DFT results

We ran r²SCAN+rVV10 on zinc-blende gallium antimonide (No. 216) and found that its volume is 28.4 Å³ per atom. We ran r²SCAN+rVV10 on tetragonal BeCuInSe4Zn (No. 82) and found that its volume is 21.8 Å³ per atom. We ran r2SCAN on orthorhombic GaMnS4Sc (No. 74) and found that its volume is 20.1 Å³ per atom. When CoScTe (F-43m) is calculated with r2SCAN, the volume is 18.2 Å³ per atom. When tetragonal Co3Ga4Mn (No. 123) is calculated with r2SCAN, the volume is 12.2 Å³ per atom. When triclinic O16P3VZn6 (No. 1) is calculated with r2SCAN, the volume is 12.9 Å³ per atom. When orthorhombic Ac4P3S (No. 65) is calculated with r²SCAN+rVV10, the volume is 30.3 Å³ per atom. We ran r2SCAN on orthorhombic Al3Ba2Si (No. 25) and found that its volume is 29.7 Å³ per atom.